| compound | space group | system | method | remark | result |
|---|---|---|---|---|---|
| HfPt2 | Cmcm | - | MS-B86bl | - | calculated band gap Eg 0.00 eV |
| PbLa2SnO6 | R3 | - | HSE06 | - | lowest optical-branch frequency at the BZ center (negative for an imaginary mode) 82.69 1/cm |
| ordered Mg0.5Hg0.5S | P-4m2 | uniaxial [100] strain of -3% | r2SCAN | - | lowest optical-branch frequency at the BZ center (negative for an imaginary mode) 46.81 1/cm |
| ordered Mg0.75Zn0.25O | P4/mmm | uniaxial [100] strain of -3% | r2SCAN+D4 | - | calculated band gap Eg 3.32 eV |
| Rh3Sn | I4/mmm | -3% isotropic strain within the (100) plane | HSE06 | without LO-TO splitting | highest Γ-point phonon frequency 253 1/cm |
| Sr5ZnO6 | C2/m | - | r2SCAN+D3(BJ)-ATM | - | lowest optical-branch frequency at the BZ center (negative for an imaginary mode) -116.4 1/cm; one-third of the trace of the high-frequency dielectric tensor 3.764; mean long-wavelength refractive index 1.940 |
| LiCuInAlTe4 | I-4 | +3% uniaxial strain along [110] | r2SCAN | - | lowest optical-branch frequency at the BZ center (negative for an imaginary mode) 51.61 1/cm; one-third of the trace of the high-frequency dielectric tensor 7.720; mean long-wavelength refractive index 2.778 |
| Hf5Ru3 | P4/mmm | - | vdW-DF3-opt1 | - | density of states N(E) averaged over approximately EF ± 0.2 eV 0.663 states/eV per atom |